PbCdF4 (space group No. 123)
functional: HSE06@PBE
calculated direct band gap: 5.075 eV

ilmenite-type manganese metastannate
functional: r²SCAN+rVV10
calculated direct band gap: 0.774 eV

WMoSe4, sheet, +2% biaxial strain in its plane
functional: LDA
calculated direct band gap: 1.416 eV

CdHgSeTe (space group No. 25), -3% (001) biaxial strain, out-of-plane dimension fixed
functional: r²SCAN+rVV10
calculated direct band gap: 0.147 eV

MgCdZn2O4 (space group No. 6), -1.6% (001) biaxial strain
functional: LDA
calculated direct band gap: 0.559 eV

wurtzite cadmium selenide (space group No. 186), uniaxial strain ∥ [0001]: +2%
functional: HSE06@PBE
calculated direct band gap: 1.370 eV
measured: unstrained CdSe (wurtzite, P63mc): band gap = 1.75 eV (298 K)

Pb2BiVO6 (space group No. 38)
functional: GGA-PBE
calculated direct band gap: 1.222 eV

BaB2ZrO6 (space group No. 148), -3% (0001) biaxial strain
functional: HSE06@PBE
calculated direct band gap: 6.782 eV

W2TeO9 (space group Cmmm)
functional: HSE06@PBE
calculated direct band gap: 3.127 eV

cesium fluorosilicate (space group No. 225)
functional: SCAN
calculated direct band gap: 8.034 eV

Ge3Si3N8 (space group No. 174), -2.25% (0001) biaxial strain, out-of-plane dimension fixed
functional: GGA-PBE
calculated direct band gap: 3.568 eV

PbSiO4 (space group I-4m2), on the lattice of GeSiO4
functional: LDA
calculated direct band gap: 2.615 eV

cubic SZO (space group No. 221)
functional: GLLB-SC
calculated direct band gap: 6.662 eV

Ba2SnGeS4, sheet
functional: GGA-PBEsol
calculated direct band gap: 0.533 eV

InSbSe2Te (space group R3m), on the lattice of BiSbSe2Te
functional: HSE03
calculated direct band gap: 1.211 eV

BiAlO3 (space group R3m), +1.5% uniaxial strain along [11-20], other dimensions held
functional: AM05
calculated direct band gap: 2.861 eV